First-principles data

[r2SCAN on r2SCAN+rVV10 geometries] free-standing fluorite-type CeO2 (Fm-3m) nanosheet with (111) faces and 6 cation layers, 1 Zr (on Ce) per 102 Å² 1×2 cell, clean faces, dopants in the first cation layer (remark: not checked against measurements): solution energy (taking up monoclinic ZrO2 and giving off fluorite CeO2) = 0.732 eV per Zr, doping-induced change in the vacuum level difference (dopant-side surface minus opposite surface) = 0.03 eV